{"formula": "second transition state in the aqueous cleavage of the Si-O bond of Si(OSiH3)(OH)2-OSiH3 (a cluster model of SiO2) by water (helped by ethylenediamine)", "case": "3 further explicit waters, etchant at 1 mol/L, associative path; at this point: Si-O breaks", "xc": "ωB97M-V/SMD//B3LYP-D4", "Si-O Wiberg bond order (bond to the leaving group)": 0.22, "intrinsic atomic orbital charge on the central Si [e]": 1.87, "intrinsic atomic orbital charge on the leaving O [e]": -1.02}
{"formula": "second intermediate in the aqueous cleavage of the Si-O bond of Si(OCH3)2(CH2OC(O)(C(CH3)(=CH2)))-OCH3 by acid hydrolysis with H3O⁺", "case": "3 further explicit waters, etchant at 1 mol/L, associative path; at this point: adduct", "xc": "ωB97M-V/SMD//B3LYP-D4", "Si-O Wiberg bond order (bond to the leaving group)": 0.37, "intrinsic atomic orbital charge on the central Si [e]": 1.74, "intrinsic atomic orbital charge on the leaving O [e]": -0.56}
{"formula": "second intermediate in the aqueous cleavage of the Si-O bond of Si(OH)3-OH by HF", "case": "3 further explicit waters, etchant at 1 mol/L, associative path; at this point: adduct", "xc": "ωB97M-V/SMD//B3LYP-D4", "Si-O Wiberg bond order (bond to the leaving group)": 0.41, "intrinsic atomic orbital charge on the central Si [e]": 1.93, "intrinsic atomic orbital charge on the leaving O [e]": -0.72, "Si-F Wiberg bond order (new bond)": 0.51}
{"formula": "first intermediate in the aqueous cleavage of the Si-O bond of Si(OH)2-O in the ring Si(OH)2O(SiH2O)4 (a cluster model of SiO2) by acid hydrolysis with H3O⁺", "case": "3 further explicit waters, etchant at 1 mol/L, associative path; at this point: adduct", "xc": "ωB97M-V/SMD//B3LYP-D4", "Si-O Wiberg bond order (bond to the leaving group)": 0.67, "intrinsic atomic orbital charge on the central Si [e]": 1.89, "intrinsic atomic orbital charge on the leaving O [e]": -1.01}
{"formula": "the first transition state in the aqueous cleavage of the Si-O bond of Si(CH3)(OH)2-OH (a cluster model of a low-k organosilicate) by HF", "case": "3 further explicit waters, etchant at 1 mol/L, associative path; at this point: Si-F forms and H transfer", "xc": "ωB97M-V/SMD//B3LYP-D4", "Si-O Wiberg bond order (bond to the leaving group)": 0.70, "intrinsic atomic orbital charge on the central Si [e]": 1.82, "intrinsic atomic orbital charge on the leaving O [e]": -0.87, "Si-F Wiberg bond order (forming bond)": 0.20}
{"formula": "the second transition state in the aqueous cleavage of the Si-O bond of Si(OH)3-OB(OH)2 (a cluster model of borosilicate glass) by HF", "case": "3 further explicit waters, etchant at 1 mol/L, associative path; at this point: H transfer", "xc": "ωB97M-V/SMD//B3LYP-D4", "Si-O Wiberg bond order (bond to the leaving group)": 0.42, "intrinsic atomic orbital charge on the central Si [e]": 1.93, "intrinsic atomic orbital charge on the leaving O [e]": -0.78}
{"formula": "third transition state in the aqueous cleavage of the Si-O bond of Si(OSiH3)2(NH2)-OSiH3 (a cluster model of silicon oxynitride) by acid hydrolysis with H3O⁺", "case": "3 further explicit waters, etchant at 1 mol/L, associative path; at this point: H transfer", "xc": "ωB97M-V/SMD//B3LYP-D4", "Si-O Wiberg bond order (bond to the leaving group)": 0.45, "intrinsic atomic orbital charge on the central Si [e]": 1.86, "intrinsic atomic orbital charge on the leaving O [e]": -0.90}
{"formula": "first intermediate in the aqueous cleavage of the Si-O bond of Si(CH3)(OH)2-OH (a cluster model of a low-k organosilicate) by HF", "case": "3 further explicit waters, etchant at 1 mol/L, associative path; at this point: adduct", "xc": "ωB97M-V/SMD//B3LYP-D4", "Si-O Wiberg bond order (bond to the leaving group)": 0.54, "intrinsic atomic orbital charge on the central Si [e]": 1.82, "intrinsic atomic orbital charge on the leaving O [e]": -0.91, "Si-F Wiberg bond order (new bond)": 0.45}
{"formula": "the third intermediate in the aqueous cleavage of the Si-O bond of SiF3-OSiH3 (a cluster model of SiO2) by HF2⁻", "case": "3 further explicit waters, etchant at 1 mol/L, associative path; at this point: adduct", "xc": "ωB97M-V/SMD//B3LYP-D4", "Si-O Wiberg bond order (bond to the leaving group)": 0.39, "intrinsic atomic orbital charge on the central Si [e]": 2.00, "intrinsic atomic orbital charge on the leaving O [e]": -0.85}
{"formula": "third transition state in the aqueous cleavage of the Si-O bond of Si(CH2NH2)(OH)2-OSiH3 (a cluster model of a low-k film or a silane's monolayer) by HF with H3O⁺", "case": "3 further explicit waters, etchant at 1 mol/L, its parts already together, associative path; at this point: Si-O breaks", "xc": "ωB97M-V/SMD//B3LYP-D4", "Si-O Wiberg bond order (bond to the leaving group)": 0.21, "intrinsic atomic orbital charge on the central Si [e]": 1.86, "intrinsic atomic orbital charge on the leaving O [e]": -0.88}
{"formula": "third transition state in the aqueous cleavage of the Si-O bond of Si(OH)3-OGa(OH)2(H2O) (a cluster model of a silicate of Ga) by HF2⁻", "case": "3 further explicit waters, etchant at 1 mol/L, associative path; at this point: Si-O breaks", "xc": "ωB97M-V/SMD//B3LYP-D4", "Si-O Wiberg bond order (bond to the leaving group)": 0.24, "intrinsic atomic orbital charge on the central Si [e]": 1.93, "intrinsic atomic orbital charge on the leaving O [e]": -0.87}
{"formula": "second transition state in the aqueous cleavage of the Si-O bond of SiH(OSiH3)2-OSiH3 (a cluster model of hydrogen silsesquioxane) by water", "case": "3 further explicit waters, in pure water, associative path; at this point: H transfer", "xc": "ωB97M-V/SMD//B3LYP-D4", "Si-O Wiberg bond order (bond to the leaving group)": 0.54, "intrinsic atomic orbital charge on the central Si [e]": 1.63, "intrinsic atomic orbital charge on the leaving O [e]": -1.01}
{"formula": "first transition state in the aqueous cleavage of the Si-O bond of Si(OH)2-O in the ring Si(OH)2O(SiH2O) (a cluster model of strained SiO2) by acid hydrolysis with H3O⁺", "case": "3 further explicit waters, etchant at 1 mol/L, associative path; at this point: Si-O forms", "xc": "ωB97M-V/SMD//B3LYP-D4", "Si-O Wiberg bond order (bond to the leaving group)": 0.63, "intrinsic atomic orbital charge on the central Si [e]": 1.92, "intrinsic atomic orbital charge on the leaving O [e]": -1.01, "Si-O Wiberg bond order (forming bond)": 0.09}
{"formula": "TS1 for Si–O cleavage by HF in the SiO2 cluster model Si(OSiH3)(OH)2-OSiH3 in aqueous solution", "case": "no further explicit waters, etchant at 1 mol/L, associative path; at this point: Si-F forms and H transfer", "xc": "ωB97M-V/SMD//B3LYP-D4", "Si-O Wiberg bond order (bond to the leaving group)": 0.71, "intrinsic atomic orbital charge on the central Si [e]": 1.95, "intrinsic atomic orbital charge on the leaving O [e]": -1.02, "Si-F Wiberg bond order (forming bond)": 0.20}
{"formula": "the intermediate in the aqueous cleavage of the Si-O bond of Si(OH)2-O in the ring Si(OH)2O(SiH2O) (a cluster model of strained SiO2) by HF", "case": "3 further explicit waters, etchant at 1 mol/L, associative path; at this point: adduct", "xc": "ωB97M-V/SMD//B3LYP-D4", "Si-O Wiberg bond order (bond to the leaving group)": 0.44, "intrinsic atomic orbital charge on the central Si [e]": 1.91, "intrinsic atomic orbital charge on the leaving O [e]": -1.00, "Si-F Wiberg bond order (new bond)": 0.53}
{"formula": "fourth transition state in the aqueous cleavage of the Si-O bond of SiF3-OSi(OH)3 (a cluster model of SiO2) by H2F3⁻", "case": "3 further explicit waters, etchant at 1 mol/L, associative path; at this point: Si-O breaks and H transfer", "xc": "ωB97M-V/SMD//B3LYP-D4", "Si-O Wiberg bond order (bond to the leaving group)": 0.03, "intrinsic atomic orbital charge on the central Si [e]": 2.09, "intrinsic atomic orbital charge on the leaving O [e]": -0.93}
{"formula": "first transition state in the aqueous cleavage of the Si-O bond of Si(NH2)(OH)2-OSiH3 (a cluster model of silicon oxynitride) by OH⁻", "case": "3 further explicit waters, etchant at 1 mol/L, associative path; at this point: Si-O forms and H transfer", "xc": "ωB97M-V/SMD//B3LYP-D4", "Si-O Wiberg bond order (bond to the leaving group)": 0.66, "intrinsic atomic orbital charge on the central Si [e]": 1.86, "intrinsic atomic orbital charge on the leaving O [e]": -1.03, "Si-O Wiberg bond order (forming bond)": 0.17}
{"formula": "first transition state in the aqueous cleavage of the Si-O bond of Si(OSiH3)2(NH2)-OSiH3 (a cluster model of silicon oxynitride) by water", "case": "3 further explicit waters, in pure water, associative path; at this point: Si-O forms and 3 H transfers", "xc": "ωB97M-V/SMD//B3LYP-D4", "Si-O Wiberg bond order (bond to the leaving group)": 0.55, "intrinsic atomic orbital charge on the central Si [e]": 1.81, "intrinsic atomic orbital charge on the leaving O [e]": -1.03, "Si-O Wiberg bond order (forming bond)": 0.49}
{"formula": "the fourth transition state in the aqueous cleavage of the Si-O bond of Si(OH)F2-OSiH3 (a cluster model of SiO2) by water (helped by NH4⁺)", "case": "3 further explicit waters, etchant at 1 mol/L, associative path; at this point: Si-O breaks", "xc": "ωB97M-V/SMD//B3LYP-D4", "Si-O Wiberg bond order (bond to the leaving group)": 0.26, "intrinsic atomic orbital charge on the central Si [e]": 1.99, "intrinsic atomic orbital charge on the leaving O [e]": -0.86}
{"formula": "fourth transition state in the aqueous cleavage of the Si-O bond of Si(OSiH3)2(NH2)-OSiH3 (a cluster model of silicon oxynitride) by H3PO4", "case": "3 further explicit waters, etchant at 1 mol/L, associative path; at this point: Si-O breaks", "xc": "ωB97M-V/SMD//B3LYP-D4", "Si-O Wiberg bond order (bond to the leaving group)": 0.04, "intrinsic atomic orbital charge on the central Si [e]": 1.85, "intrinsic atomic orbital charge on the leaving O [e]": -0.90}
{"formula": "first intermediate in the aqueous cleavage of the Si-O bond of Si(OSi(OH)3)F2-OSi(OH)3 (a cluster model of SiO2) by HF", "case": "3 further explicit waters, etchant at 1 mol/L, associative path; at this point: adduct", "xc": "ωB97M-V/SMD//B3LYP-D4", "Si-O Wiberg bond order (bond to the leaving group)": 0.66, "intrinsic atomic orbital charge on the central Si [e]": 2.01, "intrinsic atomic orbital charge on the leaving O [e]": -1.02}
{"formula": "third transition state for Si–O bond cleavage in Si(OSiH3)3-OH (SiO2 cluster model) by NH3 in water", "case": "3 further explicit waters, etchant at 1 mol/L, associative path; at this point: 3 H transfers", "xc": "ωB97M-V/SMD//B3LYP-D4", "Si-O Wiberg bond order (bond to the leaving group)": 0.52, "intrinsic atomic orbital charge on the central Si [e]": 1.78, "intrinsic atomic orbital charge on the leaving O [e]": -0.85}
{"formula": "the third transition state in the aqueous cleavage of the Si-O bond of Si(OH)3-OAl(OH)2(H2O) (a cluster model of a silicate of Al) by water (helped by H3PO4)", "case": "3 further explicit waters, etchant at 1 mol/L, associative path; at this point: H transfer", "xc": "ωB97M-V/SMD//B3LYP-D4", "Si-O Wiberg bond order (bond to the leaving group)": 0.40, "intrinsic atomic orbital charge on the central Si [e]": 1.89, "intrinsic atomic orbital charge on the leaving O [e]": -0.86}
{"formula": "second intermediate in the aqueous cleavage of the Si-O bond of Si-OH at a corner of the cage Si4O6, whose other corners bear H (a cluster model of SiO2) by HF2⁻", "case": "3 further explicit waters, etchant at 1 mol/L, associative path; at this point: adduct", "xc": "ωB97M-V/SMD//B3LYP-D4", "Si-O Wiberg bond order (bond to the leaving group)": 0.49, "intrinsic atomic orbital charge on the central Si [e]": 1.85, "intrinsic atomic orbital charge on the leaving O [e]": -0.77, "Si-F Wiberg bond order (new bond)": 0.51}